* dissociation of adsorbed NHN into adsorbed NH and N on Pt(111): optB88-vdW//rev-vdW-DF2 (remark: the same calculation in rev-vdW-DF2 missed its lab check) activation barrier from the adsorbed reactant 1.87 eV
* surface reaction SiH(CH3)3_ads → Si(CH3)3_ads + H_ads on Ir(111) with 7.8 × 10¹⁴ cm⁻² of preadsorbed CH3, 1.03 nm² surface supercell: RPBE//rev-vdW-DF2 (remark: the barrier may be too high, as the path starts above the reactants' lowest state; the layer rearranges into a higher form than its reference, and a lower one may exist; the reactant is unbound in this method, so this means little) activation barrier from the adsorbed reactant 2.98 eV
* elementary step CH3CHCH2* → CH2CHCH2* + H* on the Pt-precovered (12.7 per nm²) Si-terminated PtSi(011) surface, axes b < a < c, 1.58 nm² surface supercell: r²SCAN+rVV10//rev-vdW-DF2 (remark: the same calculation in rev-vdW-DF2 missed its lab check on clean surfaces' barriers; the surface itself rearranges; the layer rearranges into a lower form than its reference; the layer has a lower arrangement that the search missed; counts from the reactant's rearranged layer; the layer is metastable) activation barrier from the adsorbed reactant 0.72 eV
* AlCl3(ads) → AlCl2(ads) + Cl(ads) on Al/Cu-terminated η2-CuAl(001) in the b < c < a axis setting: r²SCAN+rVV10//rev-vdW-DF2 (remark: the same calculation in rev-vdW-DF2 missed its lab check) activation barrier from the adsorbed reactant 0.76 eV, energy of the transition state relative to the gas-phase reactant -1.62 eV
* reaction Rh(acac)(cod)* → Rh(cyclo[CH2CH2CHCHCH2CHCHCH])(acac)* + H* on Rh(111) precovered with 15.9 Zn per nm², 1.57 nm² cell, acac: acetylacetonate, cod: 1,5-cyclooctadiene: rev-vdW-DF2 (remark: this method missed its lab check on clean surfaces' barriers) activation barrier from the adsorbed reactant 1.59 eV, energy of the transition state relative to the gas-phase reactant 0.76 eV
* reaction Al(CH3CH(CH2)CH3)2(MeCp)* → Al(CH3CH(CH2)CH3)(MeCp)* + CH3CH(CH2)CH3* on Al-terminated D023-ZrAl3(110): optB88-vdW//rev-vdW-DF2 (remark: the same calculation in rev-vdW-DF2 missed its lab check) activation barrier from the adsorbed reactant 0.08 eV, energy of the transition state relative to the gas-phase reactant -1.34 eV
* elementary step N2O* ⟶ N2* + O* on a Ru(0001) surface precovered with 2,4-dimethylpentadienyl (C7H11) at 1.3 nm⁻², 1.59 nm² cell, dmpd: 2,4-dimethylpentadienyl: r²SCAN+rVV10//rev-vdW-DF2 (remark: the same calculation in rev-vdW-DF2 missed its lab check on clean surfaces' barriers) activation barrier from the adsorbed reactant 0.19 eV, reverse activation barrier from the separately adsorbed products 2.94 eV, energy of the transition state relative to the gas-phase reactant -1.47 eV
* Si2Cl6* → 2 SiCl3* step on the Si-terminated Mo3Si(110) surface at a precoverage of 3.0 CO per nm², 1.35 nm² surface supercell: optB88-vdW//rev-vdW-DF2 (remark: the same calculation in rev-vdW-DF2 missed its lab check on clean surfaces' barriers; DFT didn't follow the whole path) activation barrier from the adsorbed reactant 0.59 eV
* reaction Ni(cyclo[CCHCHCHCH])* → Ni* + cyclo[CCHCHCHCH]* on Ni/Si-terminated NiSi(010) (axes b < a < c): r²SCAN+rVV10//rev-vdW-DF2 (remark: the same calculation in rev-vdW-DF2 missed its lab check; the saddle has no imaginary mode on a rigid slab) activation barrier from the adsorbed reactant 0.50 eV
* the reaction CoCp(CO)2* → Co(cyclo[CCHCHCHCH])(CO)2* + H* on Co/Si-terminated CoSi(100) precovered with 5.1 I per nm², 1.56 nm² cell: RPBE//rev-vdW-DF2 (remark: the barrier may be too high, as the path starts above the reactants' lowest state; the reactant is unbound in this method, so this means little) activation barrier from the adsorbed reactant 0.87 eV
* CH2CHCH2* → CH2CHCH* + H* on the Al-terminated Ni2Al3(10-11) surface: optB88-vdW//rev-vdW-DF2 (remark: the same calculation in rev-vdW-DF2 missed its lab check) activation barrier from the adsorbed reactant 1.33 eV
* SiI2-elimination step cyclo[C(CH3)(SiI2)CHCHCHCH]* → (MeCp)* + SiI2* on an Si-terminated HfSi(210) slab (cell axes ordered b < c < a): RPBE//rev-vdW-DF2 activation barrier from the adsorbed reactant 0.72 eV
* reaction ScCp2Cl* → ScCp2* + Cl* on Al/Sc-terminated Al3Sc(111) precovered with 3.4 CH3CH(CH2)CH3 per nm², 2.03 nm² surface supercell: optB88-vdW//rev-vdW-DF2 (remark: the same calculation in rev-vdW-DF2 missed its lab check on clean surfaces' barriers; the barrier may be too high, as the path starts above the reactants' lowest state) activation barrier from the adsorbed reactant 1.49 eV, energy of the transition state relative to the gas-phase reactant 0.71 eV
* TiF4* → TiF3* + F* on Si-terminated C54-TiSi2(111) with preadsorbed CH3 at 8.8 nm⁻², 1.36 nm² surface supercell: rev-vdW-DF2 (remark: this method missed its lab check on clean surfaces' barriers; the surface itself rearranges; the layer rearranges into a higher form than its reference, and a lower one may exist; may include a further rebuilding of the surface; DFT didn't follow the whole path) activation barrier from the adsorbed reactant 1.35 eV, energy of the transition state relative to the gas-phase reactant 1.06 eV, energy of the transition state less that on the clean surface, both relative to the gas 1.11 eV
* the reaction AlH(dmap)* → Al(dmap)* + H* on Al/Cu-terminated θ-CuAl2(101), dmap: 1-dimethylamino-2-propoxide: r²SCAN+rVV10//rev-vdW-DF2 (remark: the same calculation in rev-vdW-DF2 missed its lab check) activation barrier from the adsorbed reactant 0.35 eV
* the reaction SiH2N(CH3)2* → SiHN(CH3)2* + H* on Si/Ti-terminated Ti5Si3(0001): RPBE//rev-vdW-DF2 (remark: the program warned about an electronic state) activation barrier from the adsorbed reactant 0.56 eV
* ring-opening step cyclo[CCHCHCHCH]* → CHCHCHCCH* on Co/Si-terminated CoSi2(110): rev-vdW-DF2 (remark: this method missed its lab check; the saddle is mainly another motion than the bond's breaking) activation barrier from the adsorbed reactant 1.17 eV
* SiCl4* dissociation into SiCl3* and Cl* on Si-terminated NiSi2(111) with 15.6 preadsorbed Ni atoms per nm², 1.15 nm² surface supercell: rev-vdW-DF2 (remark: this method missed its lab check on clean surfaces' barriers; DFT didn't follow the whole path) activation barrier from the adsorbed reactant 0.30 eV, reverse activation barrier from the separately adsorbed products 1.35 eV, energy of the transition state relative to the gas-phase reactant -0.57 eV
* surface reaction N2O_ads → NO_ads + N_ads on Mo(110) with 10.7 × 10¹⁴ cm⁻² of preadsorbed CO, 1.12 nm² surface supercell: RPBE//rev-vdW-DF2 (remark: an adsorbed state may be short-lived; the barrier may be too high, as the path starts above the reactants' lowest state; the reactant is unbound in this method, so this means little) activation barrier from the adsorbed reactant 0.17 eV
* the reaction RhCl(CO)2* → Rh(CO)2* + Cl* on Si-terminated MnP-type RhSi(011) (axes b < a < c) precovered with 12.6 Si per nm², 1.58 nm² cell: optB88-vdW//rev-vdW-DF2 (remark: the same calculation in rev-vdW-DF2 missed its lab check on clean surfaces' barriers; the surface itself rearranges; an adsorbed state may be short-lived; it may split as it lands; the saddle has no imaginary mode on a rigid slab; the search may have missed a lower arrangement of the layer; the saddle is mainly another motion than the bond's breaking) activation barrier from the adsorbed reactant 0.06 eV
* SiHF2* → SiF2* + H* on the Mo/Si-terminated (110) surface of tetragonal MoSi2: rev-vdW-DF2 (remark: this method missed its lab check; the saddle has no imaginary mode on a rigid slab; the saddle is mainly another motion than the bond's breaking) activation barrier from the adsorbed reactant 0.23 eV
* the reaction Hf(N(CH3)2)3(NH2)* → Hf(N(CH3)2)3(NH)* + H* on Hf/N-terminated HfN(100): RPBE//rev-vdW-DF2 activation barrier from the adsorbed reactant 1.32 eV
* cyclo[CH(SiI3)CHCHCHCH]* → (Cp)* + SiI3* step on an Si-terminated ZrSi2(021) slab in the c < a < b setting: optB88-vdW//rev-vdW-DF2 (remark: the same calculation in rev-vdW-DF2 missed its lab check) activation barrier from the adsorbed reactant 0.96 eV, energy of the transition state relative to the gas-phase reactant -0.79 eV
* reaction Ni(Me-amd)2* → Ni(CH3NC(CH3)NCH2)(Me-amd)* + H* on Al/Ni-terminated NiAl(110) precovered with 12.2 Al per nm², 1.64 nm² cell, Me-amd: N,N'-dimethylacetamidinate: r²SCAN+rVV10//rev-vdW-DF2 (remark: the same calculation in rev-vdW-DF2 missed its lab check on clean surfaces' barriers; the surface itself rearranges; an adsorbed state may be short-lived) activation barrier from the adsorbed reactant 1.80 eV